Ag3Ir (No. 65) by r²SCAN -> shear modulus 46 GPa, E 123 GPa
HgPd12Th3 (No. 123) by r²SCAN -> shear modulus 55 GPa, E 146 GPa
TiCuF6 (No. 2) by r²SCAN+rVV10 -> shear modulus 27 GPa, E 65 GPa
MAX-phase GaTa2C by r²SCAN+rVV10 -> shear modulus 124 GPa, E 312 GPa
AlCdAsSe (No. 160) by DFT-LDA -> shear modulus 28 GPa, E 73 GPa
TcV8Sc7O32 (No. 5) by r²SCAN -> shear modulus 43 GPa, E 117 GPa
Cu2BiO4 (No. 88) by r²SCAN -> shear modulus 48 GPa, E 132 GPa
HgLa2O4 (No. 12) by r²SCAN -> shear modulus 40 GPa, E 105 GPa
Pt3Y7 (No. 186) by r²SCAN -> shear modulus 19 GPa, E 53 GPa
ZnNi4Ce (No. 187) by r²SCAN -> shear modulus 62 GPa, E 162 GPa
Ir3RuNb2 (No. 65) by r²SCAN -> shear modulus 150 GPa, E 386 GPa
RuLuO4 (No. 14) by r²SCAN -> shear modulus 86 GPa, E 224 GPa